1. CaPdSn in P31m, Cu substituting for Pd (next to 6 Ca and 3 Sn), 1 in 9: SOGGA (remark: doubtful: it includes the strain energy of another functional's geometry) energy of substitution 1.17 eV
2. Co$_3$Sn$_7$ in Im$\bar{3}$m, #229, Ga$_\text{Sn}$ (7-fold site), 1 of 28 replaced: PET-OMAD-S (machine-learned potential) energy of substitution -0.34 eV
3. Pb$_4$SnS$_5$ in C2/m, #12, P$_\text{S}$ (next to 5 Pb and 1 Sn), 1 of 15 replaced: PBEsol (remark: doubtful) energy of substitution 1.20 eV
4. FeCo$_2$AlC in P2/m, #10, Mn$_\text{Fe}$, 1 of 6 replaced: PBEsol energy of substitution 0.05 eV
5. MnGa5 in I4/mcm, Zn substituting for Ga (9-fold site), 1 in 20: HSE06 (remark: doubtful: it includes the strain energy of another functional's geometry) energy of substitution -0.01 eV
6. L12 NbRu3 in Pm-3m, W substituting for Nb, 1 in 8: AM05 (remark: doubtful: it includes the strain energy of another functional's geometry) energy of substitution 0.35 eV
7. In$_5$Ga$_3$P$_5$Sb$_3$ in P1, #1, Ru$_\text{Ga}$ (site 2 of 3), 1 of 6 replaced: r²SCAN energy of substitution 1.81 eV
8. SrAu8Ag3 in Cm, Li substituting for Ag (next to 3 Ag, 12 Au and 1 Sr), 1 in 9: PBEsol energy of substitution -1.07 eV
9. BeH$_2$O$_2$ in P2$_1$2$_1$2$_1$, #19, As$_\text{O}$ (site 2 of 2), 1 of 16 replaced: PBEsol energy of substitution 7.33 eV
10. Zr3O in P6322, Pd substituting for Zr, 1 in 18: r²SCAN energy of substitution 0.50 eV
11. Nb$_2$WMo$_4$ in R3m, #160, Mn$_\text{Mo}$ (next to 4 Mo and 4 Nb), 1 of 16 replaced: HSE06 (remark: doubtful: it includes the strain energy of another functional's geometry) energy of substitution 2.20 eV
12. Ag2MnSnS4 in I-42m, Al substituting for Sn, 1 in 4: PET-OMat-S (machine-learned potential) energy of substitution -1.54 eV
13. wolframite-type ScTaO$_4$, Ru$_\text{Sc}$, 1 of 4 replaced: r²SCAN energy of substitution 8.06 eV
14. IrP$_2$ in P2$_1$/c, #14, Ru$_\text{Ir}$, 1 of 12 replaced: HSE06 energy of substitution 1.16 eV
15. PbTe$_3$ in P4/nmm, #129, Bi$_\text{Pb}$, 1 of 8 replaced: PBEsol energy of substitution 0.23 eV
16. Au3Ag in Cmmm, Li substituting for Ag, 1 in 8: LDA (remark: doubtful: it includes the strain energy of another functional's geometry) energy of substitution -1.06 eV